DFT results

mercury(II) molybdate (P2/c, No. 13); AM05 (remark: doubtful: it includes the strain energy of another functional's geometry); formation energy per atom -1.50 eV atom⁻¹
LuTeF (Cmcm, No. 63); r2SCAN+D3(BJ); formation energy per atom -2.79 eV atom⁻¹
In6Ga2N (Fm-3m, No. 225); HSE06; calculated VBM–CBM gap 0.00 eV
CaS2 (C2/c); r2SCAN (remark: doubtful); hole effective mass (harmonic mean over directions) 1.146 m_0